DFT results

Task: estimate the r²SCAN+rVV10 result for Co(0001) on top of C-terminated W2C(110).
Answer: separation between the metal and substrate slabs 1.50 Å

Task: estimate the r²SCAN+rVV10 with HSE06 band edges result for MgPSe3/SnS bilayer.
Answer: conduction band offset E_c(MgPSe3) − E_c(SnS) -0.612 eV

Task: estimate the r²SCAN+rVV10 result for the tetragonal CoPt(100)/cubic NiSi2(110) interface.
Answer: interfacial work of separation 4.08 J m-2, minimum atom–atom distance between film and substrate 2.49 Å and Φ(CoPt) − Φ(NiSi2) 0.03 eV

Q: What does DFT-HSE06 give for In in place of Ga at the interface of Pd(001) on GaN(0001) (1.42×10¹⁴ per cm²) (remark: the cell has a built-in field; an idealized interface; the same calculation in r2SCAN failed its lab check on Si and Ge)?
A: The electron injection barrier at the contact is 1.94 eV and the p-type SBH is 1.25 eV.

Task: estimate the r²SCAN with HSE06 band edges result for La5Si3 on ZnO(0001) (remark: this method failed its lab check).
Answer: Φ_Bn -1.03 eV and Φ_Bp 3.52 eV

Task: estimate the r²SCAN+rVV10 result for W(110) on top of TiAl-terminated Ti3AlN(111).
Answer: interfacial work of separation 5.81 J m-2, W_ad (capped at 2γ_metal) 5.81 J m-2, equilibrium wetting angle θ_eq 61 ° and separation between the metal and substrate slabs 2.17 Å

Q: What does DFT-r2SCAN give for a crystalline Rh3Pt/a-HfO2 stack, interfacial oxygen 4.5 nm⁻² (remark: a learned potential made the glass)?
A: The vacuum WF of the gate electrode with the dielectric removed is 6.127 eV and the work of separation W_sep without relaxation is 1.787 J m-2.

Task: estimate the r²SCAN+rVV10 result for the cubic PrHg(100)/orthorhombic BiCuS2(001) interface (remark: this method failed a lab check: work of separation).
Answer: interfacial work of separation 3.33 J m-2

Q: What does DFT-r2SCAN give for crystalline Ru3Al on amorphous HfO2 with 7 O/nm² between them (remark: a learned potential made the glass; this method failed its lab check)?
A: The metal gate effective work function is 4.714 eV.

Task: estimate the r²SCAN+rVV10 with HSE06 band edges result for monolayer GeS on Pd(100) (remark: the sheet didn't stay whole; this method failed a lab check: a barrier's change between two contacts, against spectra).
Answer: Φ_Bn 1.159 eV and Φ_Bp 1.241 eV

Task: estimate the DFT-HSE06 result for As substituting for Si at the TiN(001)/Si(001) interface (1.35×10¹⁴ per cm²) (remark: an idealized interface; the same calculation in r2SCAN failed its lab check).
Answer: ΔE vs. main interface site (Si site, Si interior) 1.50 eV, energy for Si-site substitution in the third atomic layer of Si with respect to the main interfacial site 0.85 eV and relative energy E_rel on a lattice site in the 1st atomic plane of Si (main interface site taken as zero) 0.00 eV

Task: estimate the r²SCAN+rVV10 with dielectric-dependent hybrid r²SCAN band edges result for F-43m AlP(100) on F-43m GaP(100), fit 2 (remark: this method missed its lab check).
Answer: conduction band offset E_c(AlP) − E_c(GaP) -0.47 eV

Task: estimate the r²SCAN+rVV10 result for the orthorhombic CaNb2O6(010)/cubic Cu3VS4(110) interface.
Answer: interfacial work of separation 0.81 J m-2, minimum atom–atom distance between film and substrate 1.91 Å and interface dipole potential step ΔV 0.50 eV

Q: What does r²SCAN+rVV10 give for Pt(001) on Hf-ended SrHfO3(010) (orthorhombic perovskite structure) (remark: this method failed a lab check: a work of adhesion's change between two substrates)?
A: The interfacial work of separation is 1.66 J m-2, the W_ad (capped at 2γ_metal) is 1.66 J m-2 and the equilibrium wetting angle θ_eq is 110 °.

Q: What does HSE06+SOC give for CdTe/Hg0.5Cd0.5Se0.0625Te0.9375 on CdTe(110)?
A: The conduction band offset E_c(Hg0.5Cd0.5Se0.0625Te0.9375) − E_c(CdTe) is -0.661 eV, the valence band offset E_v(CdTe) − E_v(Hg0.5Cd0.5Se0.0625Te0.9375) is -0.228 eV, the calculated energy gap of CdTe is 1.266 eV and the calculated energy gap of Hg0.5Cd0.5Se0.0625Te0.9375 is 0.377 eV.

Q: What does r²SCAN with HSE06 band edges give for the V3Pd/Ge(110) contact (remark: this method failed its lab check)?
A: The Φ_Bn is 0.59 eV and the Φ_Bp is 0.06 eV.

Q: What does dielectric-dependent PBE0 give for an a-Sr0.6Ti0.4O1.02N0.25/4H-SiC gate stack (remark: a learned potential made the glass)?
A: The calculated insulator band gap is 4.726 eV.

Task: estimate the r²SCAN+rVV10 with HSE06 band edges result for tetragonal TiSb2(110) on a SiO2(101) [P4_12_12] substrate (remark: this method failed a lab check: a barrier's change between two metals on one substrate).
Answer: Φ_Bn 2.84 eV and Φ_Bp 4.71 eV

Task: estimate the r²SCAN+rVV10 with HSE06 band edges result for P-6c2 BaTiSi3O9(0001) on R-3m Bi2Te2Se(0001).
Answer: valence band offset E_v(BaTiSi3O9) − E_v(Bi2Te2Se) -2.69 eV

Task: estimate the r²SCAN+rVV10 result for R-3m RbYS2(10-14) on F-43m ScNiSb(110).
Answer: interfacial work of separation 0.72 J m-2, minimum atom–atom distance between film and substrate 2.42 Å and interface dipole potential step ΔV -1.30 eV

Q: What does r²SCAN+rVV10 give for Fdd2 Ag2O3(010) on Fm-3m K2Pt(111)?
A: The interfacial work of separation is 1.19 J m-2, the minimum atom–atom distance between film and substrate is 2.50 Å and the interface dipole potential step ΔV is 3.59 eV.

Task: estimate the r²SCAN with hybrid band edges result for an a-La0.7Ta0.3O1.54N0.17/GaN gate stack (remark: a learned potential made the glass).
Answer: valence band offset (VBO, barrier for holes from GaN into La0.7Ta0.3O1.54N0.17) 0.216 eV

Q: What does DFT-HSE06 give for Pd impurity at the Ni site of the NiSi(101)/Si(111) heterointerface (1.95×10¹⁴ per cm²) (remark: a nearly equal site gives another shift; an idealized interface; the same calculation in r2SCAN failed its lab check)?
A: The energy of an interstitial at the interface relative to the main interface site is -0.02 eV, the dopant energy on the Ni lattice site in the second NiSi atomic layer from the interface, relative to the primary interface site is 0.00 eV and the energy for Ni-site substitution in the NiSi interior with respect to the main interfacial site is 0.12 eV.

Q: What does DFT-HSE06 give for P-4m2 InGaAs2(112) [zincblende (110)] on I-42d ZnSnAs2(110), fit 2 (remark: not checked against measurements)?
A: The valence band offset E_v(InGaAs2) − E_v(ZnSnAs2) is -0.01 eV and the conduction band offset E_c(InGaAs2) − E_c(ZnSnAs2) is -0.08 eV.

Q: What does DFT-r2SCAN give for Tl on AlN(000-1)?
A: The interface energy E_int is 2.16 J m-2.

Task: estimate the r²SCAN+rVV10 with HSE06 band edges result for F-43m GaN(100) on Fm-3m ScN(100).
Answer: valence band offset E_v(GaN) − E_v(ScN) -0.67 eV and conduction band offset E_c(GaN) − E_c(ScN) 1.41 eV

Task: estimate the r²SCAN+rVV10 with HSE06 band edges result for a hexagonal ZnO(11-20)/rhombohedral Fe2O3(01-12) heterostructure.
Answer: valence band offset E_v(ZnO) − E_v(Fe2O3) -0.44 eV and conduction band offset E_c(ZnO) − E_c(Fe2O3) -1.36 eV

Task: estimate the DFT-r2SCAN result for a Ti3Ba/a-HfO2 stack (remark: a learned potential made the glass).
Answer: vacuum WF of the gate electrode with the dielectric removed 2.431 eV and work of separation W_sep without relaxation 2.379 J m-2

Task: estimate the r²SCAN+rVV10 result for the ZrC(100)/ML SnS contact (remark: the sheet didn't stay whole).
Answer: ideal work of separation (unrelaxed) 0.842 J m-2, sheet-to-surface distance 2.879 Å, contact work function 4.026 eV and vacuum level with the sheet relative to that without it 0.318 eV

Q: What does DFT-r2SCAN give for TaGe2 on InGaAs2(001)?
A: The interface energy E_int is 1.10 J m-2.

Q: What does dielectric-dependent PBE0 give for an a-Al0.8Ti0.2O1.6/GaN gate stack (remark: a learned potential made the glass)?
A: The calculated insulator band gap is 6.312 eV.

Q: What does HSE06+SOC give for the Ga0.625In0.375As/Ga0.375In0.625As interface (substrate: Ga0.375In0.625As(001))?
A: The conduction band offset E_c(Ga0.375In0.625As) − E_c(Ga0.625In0.375As) is -0.071 eV, the valence band offset E_v(Ga0.625In0.375As) − E_v(Ga0.375In0.625As) is 0.072 eV, the calculated energy gap of Ga0.625In0.375As is 0.520 eV and the calculated energy gap of Ga0.375In0.625As is 0.520 eV.